Simulation summary

r2SCAN+rVV10 predicts that Al2Te2IBr (space group Cm, monoclinic) has a mean electron effective mass of 0.38 electron masses.

r²SCAN gives MgCoAl4 (space group Pmma, orthorhombic) an electrons per atom (filled shells, Co 3d) of 8.2, a band centre from the Fermi level (filled shells, Co 3d) of -1.88 eV, an electrons per atom (filled shells, Al 3p) of 2.4 and a band centre from the Fermi level (filled shells, Al 3p) of -3.70 eV.

r2SCAN+rVV10 gives Zr4GeTe4 (space group C2/m, monoclinic) a states at the Fermi level per eV per atom of its element (Zr 4d) of 0.76, a states at the Fermi level per eV per atom of its element (Ge 4s) of 0.005, a states at the Fermi level per eV per atom of its element (Ge 4p) of 0.035, a states at the Fermi level per eV per atom of its element (Te 5s) of 0.004 and a states at the Fermi level per eV per atom of its element (Te 5p) of 0.098.

r²SCAN predicts that CsCl-type ScAu has a bulk modulus of 117 GPa.

r2SCAN+rVV10 predicts that ZrSeS (space group P3m1, trigonal) has a mean Bader charge (Zr) of 2.11 e, a mean Bader charge (Se) of -0.99 e and a mean Bader charge (S) of -1.12 e.

r²SCAN gives Yb6IrO12 (space group R-3) an effective density of valence states at 300 K of 1.1e+20 per cm³, a distance to the next valence band of its spin of 0.03 eV and a distance to the valence top of the other spin of 0.37 eV.

r²SCAN predicts that beta-V2N (space group P-31m) has a shear modulus of 151 GPa, a Young's modulus of 385 GPa, a Poisson ratio of 0.28, a density of 6.21 g/cm³, a hydrostatic bulk modulus of 287 GPa and a universal anisotropy index of 0.13. When it is measured, the density is 5.99 g/cm³ (specific gravity).

r2SCAN+U predicts that CsTlUCl6 (space group P-31c, trigonal) has a field gradient Vzz (Cl) of 4.63 ×10²¹ V/m², a field gradient's asymmetry (Cl) of 0.45, a quadrupole coupling size (Cl) of 9.15 MHz and a highest NQR line (Cl) of 4.73 MHz.

r2SCAN+rVV10 gives GeCl2·2H2O (space group P21/c, monoclinic) an energy above hull of 0.0 meV/atom, a cohesive energy of 3.47 eV/atom and a density of 2.40 g/cm³.

r2SCAN+rVV10 shifted to the HSE06 gap gives Ba2GaAlTe5 (space group Cmc21, orthorhombic) a computed onset above band gap of 0.36 eV, an onset of direct absorption at 10 per μm of 2.40 eV, a direct absorption at 589 nm of 4.9 per μm and an efficiency of an ideal solar cell 0.5 μm thick by direct absorption of 24.5 %.

r²SCAN predicts that PtCu3 (space group Pm-3m) has a computed band gap with spin-orbit coupling of 0.00 eV. When PtCu3 (Pm-3m) is measured, the band gap is 0 eV (ordered L1_2, metallic, no gap).

r2SCAN+rVV10 predicts that cyclopentadienylzirconium tribromide (ZrC5H5Br3) (space group P-1, triclinic) has an elastic constant (C44) of 10.4 GPa, an elastic constant (C55) of 10.5 GPa, an elastic constant (C66) of 5.4 GPa, an elastic constant (C14) of 0.5 GPa, an elastic constant (C15) of -1.4 GPa and an elastic constant (C16) of 1.2 GPa.